DFT results

Formula  Symmetry  Method  Cell volume per atom [A^3/atom]
Na2Ga2Te3  R32  r²SCANh  30
Ac5Ge8  Ama2  DFT-HSE06  28
N3Sc2Ta  P63/mmc  DFT-r2SCAN  11
Al2BaS4  I422  DFT-r2SCAN  26
V4SiAs4  P21/m  r²SCAN+rVV10  15
MgSn2Y3  P-4m2  DFT-r2SCAN  28
O5Sr2Te  P21/c  DFT-r2SCAN  15
GdAlO2  P21/c  DFT-r2SCAN  13
CuF2MnO4Te  Pna21  r²SCAN+U  12
Ba2O24Re3Sr6Ti5  P4/mmm  r²SCAN+U  12
FNbO3Sn  P21/c  DFT-HSE06  14
La3O4  C2/m  DFT-r2SCAN  18
Mo5Si2  I-4m2  DFT-r2SCAN  14
BiO2Zr2  I4/mmm  DFT-r2SCAN  16
BaBiCuF7  P21/c  DFT-r2SCAN  14
Al2AsMgSbSe4  R-3m  vdW-DF3-opt2  25
B2SeS2  I-42d  r²SCAN+rVV10  20
double perovskite MgO6Sr2W  I4/m  DFT-r2SCAN  12
BaN8Si6  Imm2  r²SCAN+rVV10  12
CrPtTe2  C2/m  DFT-r2SCAN  24
Ni2O  Imma  r²SCAN+U  11
As3Mn3Mo  C2/m  r²SCAN+rVV10  16
AuCuGe  P63/mmc  DFT-r2SCAN  17
Y5Ni2  C2/c  DFT-r2SCAN  26
MnAuNbS4  P-3m1  r²SCAN+rVV10  19
B6CuMn22  Fm-3m  DFT-r2SCAN  11
Y2ZnRuO6  P21/m  DFT-r2SCAN  12
CuLaO5Sb2  Pc  r²SCAN+rVV10  15
B6CrV3  Amm2  DFT-r2SCAN  8
GeO5Ti2  Imma  r²SCAN+U  12
Cu3PdSbSe5  P3m1  r²SCAN+rVV10  21
AsHfMg2  P4/nmm  r²SCAN+rVV10  21